First-principles data

We ran r2SCAN meta-GGA on monoclinic Sr8Ca2Mg in C2/m and found that its formation energy from the elements is 0.00 eV/atom. When orthorhombic Na2LiBr3 in Immm is calculated with r²SCAN+rVV10, the formation energy from the elements is -1.76 eV/atom. We ran r2SCAN meta-GGA on monoclinic ordered NiGe0.5Si0.5 in P2_1/m and found that its formation energy from the elements is -0.36 eV/atom. When TlAcGeS4 in P21/m is calculated with r²SCAN+rVV10, the formation energy from the elements is -1.26 eV/atom. We ran r2SCAN meta-GGA on rhombohedral HfNF in R-3m and found that its formation energy from the elements is -2.80 eV/atom. When trigonal Ac2AsH2I in P-3m1 is calculated with r2SCAN meta-GGA, the formation energy from the elements is -1.34 eV/atom. We ran r²SCAN+U on RaCoF6 in P-1 and found that its formation energy from the elements is -2.77 eV/atom. When monoclinic Na6ZnGe2 in C2/m is calculated with r2SCAN meta-GGA, the formation energy from the elements is -0.15 eV/atom. We ran r2SCAN meta-GGA on ZnZr6N4 in Cmcm and found that its formation energy from the elements is -1.51 eV/atom. We ran r²SCAN+rVV10 on triclinic Tc(HF2)F4 in P-1 and found that its formation energy from the elements is -2.12 eV/atom. When monoclinic ZnZr6N3 in P2_1/m is calculated with r2SCAN meta-GGA, the formation energy from the elements is -1.24 eV/atom. When rhombohedral YNbC2 in R-3m is calculated with r2SCAN meta-GGA, the formation energy from the elements is -0.56 eV/atom. When Y8Mg2In in C2/m is calculated with r2SCAN meta-GGA, the formation energy from the elements is -0.14 eV/atom. We ran r²SCAN+rVV10 on monoclinic CsRaVSe4 in P2_1/m and found that its formation energy from the elements is -1.47 eV/atom. When tetragonal PrSeF in P4/nmm is calculated with r2SCAN meta-GGA, the formation energy from the elements is -3.23 eV/atom. We ran r2SCAN meta-GGA on orthorhombic Y6InAl5 in Immm and found that its formation energy from the elements is -0.46 eV/atom. We ran r2SCAN meta-GGA on orthorhombic ScZr2Ir in Immm and found that its formation energy from the elements is -0.54 eV/atom. We ran r²SCAN+U on triclinic KCu2SnF8 in P-1 and found that its formation energy from the elements is -2.30 eV/atom. When Fe3Cr2P6TeO24 in R3 is calculated with r²SCAN+U, the formation energy from the elements is -2.15 eV/atom. We ran r2SCAN meta-GGA on Li2In in Cmcm and found that its formation energy from the elements is -0.36 eV/atom. When triclinic C16H28N2NiO8 in P-1 is calculated with r²SCAN+rVV10, the formation energy from the elements is -0.36 eV/atom. We ran r2SCAN meta-GGA on orthorhombic ScMgInAl in Pmmm and found that its formation energy from the elements is -0.39 eV/atom. We ran r2SCAN meta-GGA on orthorhombic La2MgZn2 in Cmmm and found that its formation energy from the elements is -0.27 eV/atom. When orthorhombic Nb5Ru6Cu in Immm is calculated with r2SCAN meta-GGA, the formation energy from the elements is -0.25 eV/atom.